Simulation summary

Ni$_5$Zr (space group No. 65), +1.6% uniaxial strain along [010], other dimensions held | PBEsol | wavenumber of the lowest-lying optical phonon at the Brillouin zone centre (negative if imaginary) 135.0 cm^-1
Ag$_4$HfMg (space group No. 65), at 3 GPa | PBEsol (remark: without LO-TO splitting) | top zone-centre optical mode 247 cm^-1
RbBrF6 (space group R-3m), +3% biaxial strain in the (10-10) plane, other dimensions held | r2SCAN | theoretical band-gap energy 4.24 eV
Mo$_4$NbRu (space group No. 65) | LDA | electronic density of states near the Fermi level (within about 0.2 eV) 0.860 states/eV per atom
ordered Sn$_{0.5}$Ge$_{2.5}$C (space group No. 35), at 8 GPa | PET-OMat-S (machine-learned potential) (remark: doubtful: it relaxed to a cell whose proportions differ from the given one's by over 8%) | wavenumber of the lowest-lying optical phonon at the Brillouin zone centre (negative if imaginary) 50.76 cm^-1
GaP | r2SCAN | mass per unit volume 4.129 g/cm3 | mean nearest-neighbor separation 2.361 angstrom | a 5.451 angstrom | average distance d$_{avg}$ from Ga to the 4 nearest atoms 2.361 angstrom [measured: density 4.14 g/cm³ (zincblende, 300 K), a = 5.45 Å (300 K)]
ordered In$_{0.2}$Ga$_{0.8}$P$_{0.4}$As$_{0.6}$ (space group No. 160), +1.2% biaxial strain in the (0001) plane | MACE-MPA-0 (machine-learned potential) | elastic strain energy 2.962 meV atom⁻¹ | mean in-plane normal stress in the tension-positive convention 1.637 GPa
AlB2-type TaB2 (space group P6/mmm), -3% uniaxial strain along [11-20] | r2SCAN | electronic density of states near the Fermi level (within about 0.2 eV) 0.330 states/eV per atom | average Fermi velocity 8.955 10⁵ m/s | elastic strain energy 15.27 meV atom⁻¹ | axial stress under uniaxial loading (tensile positive) -18.09 GPa
CuFe$_2$Ni$_3$ (space group No. 123) | rev-vdW-DF2 (remark: doubtful: it includes the strain energy of another functional's geometry) | E$_{form}$ -0.02 eV per atom
HfK$_2$PbTe$_4$ (space group No. 10) | PBEsol | θ$_D$^el 175.4 K
MoN$_3$Y (space group No. 40) | r2SCAN | total (electronic + ionic) dielectric constant 24.3
VWIrPt (space group Pmmm) | MS0 | average volume per atom 14.1 Å3/atom